## reactant complex of the gas-phase ligand exchange Ru(Me-amd)2(CO)2 + BCl3 → Ru(Me-amd)Cl(CO)2 + BCl2N(C(CH3)(NCH3))(CH3), singlet; Me-amd: N,N'-dimethylacetamidinate
ωB97X-D3(BJ) results
Ru–N distance (bond broken in the reaction): 2.08 Å
Mayer bond order (MBO) of the Ru–N bond cleaved during the reaction: 0.74
B–Cl distance (bond broken in the reaction): 1.84 Å
Mayer bond order (MBO) of the B–Cl bond cleaved during the reaction: 1.12
Ru–Cl distance (bond formed in the reaction): 3.64 Å
Ru-Cl Mayer bond order (bond formed by the reaction): 0.03

## a-In–Ga–Zn–O with cation ratio In:Ga:Zn = 1:1:4, O atom (neighbours Zn at 1.97 Å (which has 3 O), Ga at 1.97 Å (5 O), Zn at 2.03 Å (4 O), In at 2.19 Å (6 O); 2.66 Å from the defect) at an O vacancy with one H 3.4 Å away (charge -1; as H on metal; the missing O was bonded to 1 Ga and 2 Zn; the metals nearest to the vacant site are Zn at 1.6 Å, Zn at 1.7 Å, Zn at 2.1 Å, Zn at 2.2 Å and Zn at 3.3 Å)
HSE06 on r²SCAN geometries results
remark: such values missed their lab check; a learned potential made the glass; it may ionize in a larger cell; metals trap two of the electrons, and in HSE06 such forms are almost never as stable as charge +1; includes a lasting rearrangement of the glass
¹⁷O quadrupolar coupling constant C_Q: -2.55 MHz
asymmetry ηQ of the quadrupole coupling tensor: 0.26

## diffusion of the pair of substitutional Cu and a vacancy on Ni sites in bulk NiAl
DFT (PBEsol) results
remark: the same calculation in r2SCAN missed its lab check
migration energy: 2.67 eV

## MgSiO3 glass, reaction Mg-O + NH3 → Mg-NH2 + H-O of one molecule with one Mg-O bond, at a representative 2.19 Å Mg–O bond, with the attacked Mg coordinated by 6 O, and the leaving O by 1 Si and 3 Mg at 90°, 90° and 99° to that bond
transition-state theory on r²SCAN+rVV10 results
remark: not checked against measurements; a learned potential made the glass; other bonds change too; the search is unsure in glasses with a metal; leaves out any barrier to the bond's final parting; a higher saddle may lie on the way; no tunnelling or back reaction
log₁₀ of the pseudo-first-order rate constant per bond in s⁻¹, in equilibrium with gas at 1 bar and 400 °C: -9.3
log₁₀ of the pseudo-first-order rate constant per bond in s⁻¹, in equilibrium with gas at 1 bar and 900 °C: -3.1